Computed values

| crystal | space group | case | functional | remark | electron affinity [eV] | observed |
|---|---|---|---|---|---|---|
| Rb2GeClBr3 | No. 71 | (100) surface plane, 12.9 Å slab | rMS-RPBEl | - | 2.98 | - |
| AgHg2InS4 | Cm | (010) surface, 4.1 Å film | HSE06 | - | 3.69 | - |
| V2CdCl6 | No. 12 | two-dimensional crystal, 2L | r2SCAN | not the ground state | 3.20 | - |
| ordered Ba0.2Sr0.8O | No. 12 | (010) surface plane, 5.5 Å slab | PBEsol | - | 1.65 | - |
| AgBSe2 | No. 122 | (110) surface plane, 10.0 Å slab | r2SCAN | - | 3.70 | - |
| CaGe2As2 | No. 166 | two-dimensional crystal, 3L | rVV10 | - | 3.97 | - |
| ordered GaAs0.8Sb0.2 | No. 82 | (100) surface plane, 18.2 Å slab | LDA | - | 3.77 | - |
| Pb4SSeTe2 | No. 8 | (010) surface plane, 6.6 Å slab | sX-LDA | - | 4.22 | - |
| RbLiO | No. 62 | (010) surface plane, 8.7 Å slab | LDA | - | 1.57 | - |
| WMoTe4 | - | Cr substituting for W in a sheet, 1 in 6 | r2SCAN | - | 4.07 | - |
| Bi5SbSe3Te6 | - | neutral Se_Te (site 4 of 6) in a sheet, simulation box of 30 atoms | r2SCAN | doubtful | 4.75 | - |
| AuAlS2 | No. 13 | (010) surface plane, 3.5 Å slab | r²SCAN+rVV10 | - | 3.40 | - |
| NaBeP | No. 129 | (101) surface plane, 13.0 Å slab | r²SCAN+D4 | - | 3.54 | - |
| alpha-cristobalite germanium(IV) oxide | - | (100) surface plane, 5.0 Å slab | r2SCAN | - | 4.41 | - |
| A-type lanthanum sesquioxide | - | (10-11) surface plane, 11.8 Å slab | HISS+SOC | - | 0.88 | La2O3 (P-3m1): electron affinity 1.9 eV |
| RbCrSe2 | No. 160 | (11-20) surface plane, 5.7 Å slab | r2SCAN | doubtful: the cell's symmetry or starting geometry may have kept it from a lower structure | 3.10 | - |